Simulation summary

According to r²SCAN, a neutral vacancy on the Fe sublattice (site 2 of 2) in YV4Fe8 (I4/mmm, #139) (26 atoms per supercell) (remark: doubtful) has a density of states within about 0.4 eV of the Fermi energy of 0.779 states/eV per atom, a spin polarisation near the Fermi level of -13.03 %, a total magnetization of the cell of 19.22 μB and a max. atomic spin moment m_s of 2.634 μB. At the DFT-LDA level, Au at the Zn position in Ca3Mg7Zn2 (R-3m, #166) (on 1 of 8 sublattice sites) (remark: doubtful: it includes the strain energy of another functional's geometry) shows a substitution energy E_sub of -1.31 eV.